Calculated properties

| Crystal | Symmetry | Case | Method | Volume [Å³ per atom] |
|---|---|---|---|---|
| thallium tetrachlorozincate (Tl2ZnCl4) | P21 | - | PET-OMat-S (machine-learned potential) | 32.4 |
| Li2 O6 Sb1 Ta1 | R3 | (0001)-plane biaxial strain: -0.5% | PET-OMAD-S (machine-learned potential) | 10.4 |